Computed values

At the HISS level, NbPd2Cu in P4/mmm (remark: doubtful: it relaxed to a cell whose proportions differ from the given one's by over 8%) shows a density of states N(E) averaged over approximately EF ± 0.2 eV of 0.370 states/eV per atom, a spin polarization ratio near the Fermi energy of 84.62 %, a Voigt–Reuss–Hill shear modulus of 36.79 GPa, an isotropic Young's modulus in the Voigt–Reuss–Hill (VRH) scheme of 102.5 GPa, a single-crystal elastic constant C11 of 200.1 GPa and a single-crystal elastic constant C12 of 120.2 GPa.
According to WC, Ca3Al4Cd2 in P-62m (remark: doubtful) has a density of states N(E) averaged over approximately EF ± 0.2 eV of 0.447 states/eV per atom.
According to SCAN+rVV10, TaRu5Si4 in P4/mmm has a density of states N(E) averaged over approximately EF ± 0.2 eV of 0.333 states/eV per atom.
At the rev-vdW-DF2 level, Hf3SSe2Te3 in P3m1 (-4.5% biaxial strain in (0001), no Poisson relaxation) shows a density of states N(E) averaged over approximately EF ± 0.2 eV of 0.269 states/eV per atom.
According to LDA, BaRh2Cu in R-3m has a density of states N(E) averaged over approximately EF ± 0.2 eV of 1.068 states/eV per atom and a Fermi velocity averaged over the Fermi surface of 1.698 10⁵ m/s.
According to AM05, ScTiFe4 in F-43m (remark: doubtful) has a density of states N(E) averaged over approximately EF ± 0.2 eV of 0.714 states/eV per atom, a spin polarization ratio near the Fermi energy of 14.38 % and a highest spin magnetic moment among all atomic sites of 1.989 Bohr magnetons.
According to HISS, ScNi4Zn in F-43m has a density of states N(E) averaged over approximately EF ± 0.2 eV of 0.366 states/eV per atom.
At the rMS-RPBEl level, Ti3Au in P4/mmm (in the Ti3Cu lattice) shows a density of states N(E) averaged over approximately EF ± 0.2 eV of 0.927 states/eV per atom and a Fermi velocity averaged over the Fermi surface of 2.139 10⁵ m/s.
At the optB88-vdW level, epsilon-Au3In (uniaxial strain ε = -3% along [001]) shows a density of states N(E) averaged over approximately EF ± 0.2 eV of 0.338 states/eV per atom and a σ (uniaxial, tension positive) of -1.460 GPa.
At the r2SCAN level, In3Ga2As4Bi in R3m shows a density of states N(E) averaged over approximately EF ± 0.2 eV of 0.083 states/eV per atom.
According to HSE06, B11 TiAu in P4/nmm has a density of states N(E) averaged over approximately EF ± 0.2 eV of 0.401 states/eV per atom and a Fermi velocity averaged over the Fermi surface of 5.574 10⁵ m/s.
According to WC, CaScGe2 in Amm2 (on the lattice of YScGe2) has a density of states N(E) averaged over approximately EF ± 0.2 eV of 0.623 states/eV per atom and a Fermi velocity averaged over the Fermi surface of 3.528 10⁵ m/s.
At the LDA+SOC level, Ta3Hg in Pm-3n shows a density of states N(E) averaged over approximately EF ± 0.2 eV of 1.390 states/eV per atom.
According to LDA, Zr2Ge in I4/mcm has a density of states N(E) averaged over approximately EF ± 0.2 eV of 0.507 states/eV per atom, a Voigt–Reuss–Hill shear modulus of 92.25 GPa, an isotropic Young's modulus in the Voigt–Reuss–Hill (VRH) scheme of 225.3 GPa, a single-crystal elastic constant C11 of 237.0 GPa, a single-crystal elastic constant C12 of 73.06 GPa and a single-crystal elastic constant C13 of 86.34 GPa.
According to HSE06+D3(BJ), NbWS3Te in P3m1 has a density of states N(E) averaged over approximately EF ± 0.2 eV of 0.358 states/eV per atom, a Voigt–Reuss–Hill shear modulus of 44.82 GPa, an isotropic Young's modulus in the Voigt–Reuss–Hill (VRH) scheme of 111.1 GPa, a single-crystal elastic constant C11 of 220.4 GPa, a single-crystal elastic constant C12 of 49.30 GPa and a single-crystal elastic constant C13 of 13.72 GPa.
According to LDA, Cu2TiP2 in P-3m1 (in the Cu2HfP2 lattice) has a density of states N(E) averaged over approximately EF ± 0.2 eV of 0.223 states/eV per atom.